Computed values

RPBE//r2SCAN+rVV10 predicts that the etch step (*O)SiF3 + HBr(g) → *OH + SiBrF3(g) (HBr breaking the last Si-O back bond; once the site has reacted with 1 HF) on geminal-silanol-terminated α-quartz SiO₂(0001) (9.7 OH nm⁻²) (1.44 nm² cell) (remark: r2SCAN+rVV10 missed its lab check on barriers) has a reaction barrier measured from the adsorbed initial state of 1.72 eV, an ETS (relative to separated reactants) of 1.81 eV, an activation energy of the reverse reaction starting from the adsorbed products of 2.04 eV and a largest forward energy span between any two states of the reaction profile, including desorption of 1.81 eV.